First-principles data

crystal	space group	system	method	result
trigonal Sc₂MoO₆	#150	temperature: 300	r2SCAN+U	lattice thermal conductivity along the c axis at 300 K (BTE, r2SCAN+U) 3.07 W/mK
Sr3Pd3Cd	Cmcm	-	DFT-r2SCAN	D_calc 6.30 g cm⁻³; decomposition energy (negative if stable) 0 meV/atom; cohesive energy E_c 3.29 eV per atom; DOS at the Fermi level 0.42 per eV per atom
Y4ThN5	I4/mmm	-	DFT-r2SCAN	magnetic moment per atom 0.00 Bohr magnetons per atom
hexagonal YGaO₃	#185	-	DFT-r2SCAN	bulk modulus 174 GPa
orthorhombic Au₄InSb₃	#65	-	r2SCAN+rVV10	mean interband contribution to Im ε between 800 and 2500 nm 50.9; mean absorption cross section per unit volume of a small sphere in water at wavelengths from 700 to 1350 nm 1.69 μm² per μm³; mean absorption cross section per unit volume of a small sphere in water at wavelengths from 400 to 700 nm 7.3 μm² per μm³
monoclinic Sr₅Si₇	#11	-	r2SCAN+rVV10	D_calc 3.49 g cm⁻³; decomposition energy (negative if stable) 12 meV/atom; cohesive energy E_c 4.11 eV per atom; DOS at the Fermi level 0.37 per eV per atom
orthorhombic Er₅Pt₂Tl₄	#55	-	r2SCAN, with independent particles	film extinction coefficient at 365 nm 2.56; film refractive index at 365 nm 2.06
monoclinic Mg₃WO₆	#14	-	a calculation of effective masses (r2SCAN on HSE06's structure, without spin-orbit coupling)	separation ΔE between the top valence band and the next lower band at the hole band edge 0.27 eV
(010) orthorhombic Bi₂O₂S surface	#58	-	r2SCAN+rVV10	ionization energy 5.70 eV
(100) orthorhombic Sr₇Pb₃N₂ surface	#53	-	DFT-r2SCAN	surface energy γ 0.72 J/m²
ZrWMo	Imma	-	DFT-r2SCAN	E_f -0.13 eV per atom
rhombohedral Zn₂Fe₃GaO₈	#166	-	r2SCAN+U	minimum optical phonon frequency at q = 0 123 cm^-1
Ag3GeTe4	Pm-3m	-	r2SCAN+rVV10	D_calc 7.67 g cm⁻³; decomposition energy (negative if stable) 36 meV/atom; cohesive energy E_c 2.98 eV per atom; DOS at the Fermi level 0.47 per eV per atom
calcite-type VBO₃	#167	-	r2SCAN+U	calculated band gap 1.13 eV
(100) cubic CoAsS surface	#198	NM calculation	DFT-r2SCAN	ionization energy 5.26 eV
(100) tetragonal SrNdGaO₄ surface	#107	-	DFT-r2SCAN	surface energy γ 1.24 J/m²